First-principles data

Ti2MoGe6 [C222, orthorhombic], (001) slab, 13.4 Å film by rMS-RPBEl (remark: doubtful: it includes the strain energy of another functional's geometry) -> surface energy σ 1.56 J m⁻²
Ta2Pd4Au3 [C2/m, monoclinic], (001) slab, 16.3 Å film by PBEsol -> work function Φ 4.99 eV
SrCoNiP2 [I-4m2, tetragonal], (100) slab, 7.6 Å film by HSEsol -> density of states within about 0.2 eV of the Fermi energy 0.248 states/eV per atom, spin polarization ratio near the Fermi energy 35.24 %, largest on-site spin moment 1.387 Bohr magnetons
Zr8C3N2 [C2/m, monoclinic], neutral interstitial O (O_i), 26-atom cell by HSE06 -> density of states within about 0.4 eV of the Fermi energy 0.294 states/eV per atom
Sc4RuZnGa2 [R-3m, rhombohedral], (10-10) slab, 4.0 Å film by r2SCAN+SOC -> work function Φ 3.42 eV
SiSn [I213, cubic], (001) slab, 3.6 Å film, hydrogen-capped by HSE06 -> theoretical band gap 2.16 eV
Ca2Pd6Ga [C2/m, monoclinic], (001) slab, 11.7 Å film by PBEsol -> work function Φ 4.97 eV
InGaSSe [Pmn21, orthorhombic], (110) slab, 11.8 Å film by HSEsol (remark: doubtful: the cells may differ in a second way, such as a distortion that only some of them made, so their differences needn't come from the stated change) -> theoretical Eg^dir 2.440 eV
SrAgAl6 [P4/mmm, tetragonal], neutral vacancy on the Ag sublattice (V_Ag), 32-atom cell, from the pure elements by r2SCAN -> formation energy E_f 1.25 eV
MgCd5Te6 [P2, monoclinic], neutral Mg self-interstitial (Mg_i), 24-atom cell by optB86b-vdW -> largest on-site spin moment 0.000 Bohr magnetons
CdHg2S3 [I-4m2, tetragonal], (100) slab, 6.2 Å film by optB88-vdW -> ionisation energy 5.67 eV
oP10-chromium tetraboride, (001) slab, 5.7 Å film by LDA -> work function Φ 4.89 eV
Sb4Te3 [R-3m, rhombohedral], vanadium at the Sb position (6-fold site), 1 in 16 by r2SCANh (remark: doubtful: the moment doesn't fit the electron count, so bands are partly filled on this k-mesh) -> M_tot per cell 2.75 Bohr magnetons, largest on-site spin moment 2.594 Bohr magnetons
Ga7P6As [Cm, monoclinic], Se at the P position (Se_P) (site 1 of 6), 1 in 12 by optPBE-vdW -> theoretical largest eigenvalue gap in the neighborhood of the Fermi level 0.945 eV, theoretical gap between the highest occupied and lowest unoccupied levels 0.000 eV
Rb2CrH5 [P4/mmm, tetragonal], neutral vacancy on the Cr sublattice (V_Cr), 32-atom cell by r2SCAN (remark: not the ground state) -> M_tot per cell 10 Bohr magnetons, largest on-site spin moment 2.860 Bohr magnetons
NbVC [C2/m] by PET-OMAD-S (machine-learned potential) -> frequency of the lowest Γ-point optical mode (negative values denote imaginary frequencies) 172.8 cm⁻¹